Computed values

Task: estimate the DFT-r2SCAN result for ThPa3Co4Sn4 (P-43m, No. 215).
Answer: calculated band gap 0.00 eV

Task: estimate the DFT-PBE result for BaIr2B2 (I4/mmm, No. 139).
Answer: calculated band gap 0.00 eV

Task: estimate the DFT-r2SCAN result for Zr2HgN (P6_3/mmc, No. 194).
Answer: calculated band gap 0.00 eV

Q: What does DFT-r2SCAN give for Lu3ScPb2Te2 (P4/mmm, No. 123)?
A: The calculated band gap is 0.00 eV.

Q: What does DFT-r2SCAN give for CsRbSeO4 (P3m1, No. 156)?
A: The calculated band gap is 4.77 eV.

Q: What does DFT-HSE06 give for GaAlN2 (P3m1)?
A: The calculated band gap is 4.21 eV.

Q: What does DFT-HSE06 give for Zn3BeTe4 (I-42m)?
A: The calculated band gap is 2.67 eV.

Q: What does DFT-HSE06 give for K2PdH4 (I4/mmm, No. 139)?
A: The calculated band gap is 3.91 eV.

Task: estimate the DFT-HSE06 result for Y2Ti3MoO12 (P-1, No. 2).
Answer: calculated band gap 3.51 eV

Q: What does DFT-r2SCAN give for SbO2(OH) (Fdd2, No. 43)?
A: The calculated band gap is 2.16 eV.

Q: What does DFT-HSE06 give for YTaN2 (P6_3/mmc, No. 194)?
A: The calculated band gap is 0.00 eV.

Q: What does DFT-HSE06 give for KCdF3 (P4/mbm)?
A: The calculated band gap is 5.32 eV.

Q: What does DFT-HSE06 give for BiAlWO6 (P312, No. 149)?
A: The calculated band gap is 2.79 eV.

Task: estimate the DFT-HSE06 result for Na3AgBr4 (Pm-3m, No. 221).
Answer: calculated band gap 2.69 eV

Q: What does DFT-HSE06 give for MgMn2Bi2 (P-3m1, No. 164)?
A: The calculated band gap is 0.35 eV.

Task: estimate the DFT-r2SCAN result for Sr3Ca2Au2O8 (Fmmm, No. 69).
Answer: calculated band gap 1.76 eV

Task: estimate the DFT-HSE06 result for Pb2(CO3)I2 (P4/mbm, No. 127).
Answer: calculated band gap 2.86 eV

Task: estimate the DFT-HSE06 result for CuZnTeI (R3m, No. 160).
Answer: calculated band gap 2.30 eV

Task: estimate the DFT-HSE06 result for TlVOF4 (P2_1/c, No. 14).
Answer: calculated band gap 3.43 eV

Task: estimate the DFT-HSE06 result for Tl4ZnB4O9 (C2, No. 5).
Answer: calculated band gap 2.17 eV

Task: estimate the rev-vdW-DF2 result for HgPSeS2 (P-1, No. 2).
Answer: calculated band gap 1.24 eV

Task: estimate the DFT-HSE06 result for Ca2AsH (Cmcm, No. 63).
Answer: calculated band gap 1.79 eV

Task: estimate the DFT-r2SCAN result for BaMo2N4 (I-4, No. 82).
Answer: calculated band gap 0.00 eV

Q: What does DFT-r2SCAN give for CePtN (Cmcm)?
A: The calculated band gap is 0.00 eV.

Task: estimate the GW (G₀W₀@r2SCAN) result for BaPb3S4 (Pm-3m, No. 221) (start: r²SCAN).
Answer: calculated band gap 1.28 eV

Q: What does DFT-HSE06 give for Bi2Br3Cl3 (R32, No. 155)?
A: The calculated band gap is 2.67 eV.

Task: estimate the DFT-r2SCAN result for LiRhPdGe (F-43m, No. 216).
Answer: calculated band gap 0.00 eV

Task: estimate the DFT-HSE06 result for MgBrCl (P3m1, No. 156).
Answer: calculated band gap 5.86 eV

Q: What does DFT-HSE06 give for OsSb2 (Pnnm, No. 58)?
A: The calculated band gap is 0.82 eV.
In the lab, OsSb2 (Pnnm) shows a band gap of 0.2 eV.

Q: What does DFT-HSE06 give for TiOBr2 (Imm2)?
A: The calculated band gap is 2.67 eV.

Q: What does DFT-HSE06 give for MgIn2SnP4 (I-42m, No. 121)?
A: The calculated band gap is 1.81 eV.

Task: estimate the DFT-r2SCAN result for InNbF6 (R-3, No. 148).
Answer: calculated band gap 3.15 eV